| crystal | space group | system | method | ionization potential [eV] |
|---|---|---|---|---|
| CdH2O2 | P-3m1 | sheet, 4 layers | r2SCAN | 4.46 |